Computed values

When Ni2Pt5Co2Pd (space group P2/m) (-2% uniaxial strain along [100]) is calculated with LDA+SOC, the density of states within about 0.2 eV of the Fermi energy is 1.363 states/eV per atom, the largest on-site spin moment is 1.769 Bohr magnetons and the largest magnitude of the atomic orbital moment μL is 0.079 Bohr magnetons.
When NaLiHgTe2 (space group I-4m2) is calculated with MS0, the directionally averaged hole effective mass (harmonic mean) is 0.123 m_e.